Calculated properties

Compound; Space group; Method; Density of states within about 0.4 eV of the Fermi level [states/eV per atom]
Ta₆W₅Al; C2/m; HSE; 0.568